Simulation summary

Calculations on a two-dimensional structure of NaTaOCl₄ (space group C2/m) (1 ML) with optB88-vdW yield a formation energy per atom of -2.07 eV/atom.
With HSE12s, we obtain for the (100) surface of FeCoGa (space group I4mm) (4.3 Å film) (remark: doubtful) a work function of 3.73 eV.
With BLYP, we obtain for substitutional Sc on the Cu site in stannite CZGeS (site fraction 1/8) (remark: doubtful: it includes the strain energy of another functional's geometry) an energy of substitution of -2.55 eV.
Calculations on tetragonal palladium difluoride with r2SCAN meta-GGA yield a calculated band gap of 0.00 eV.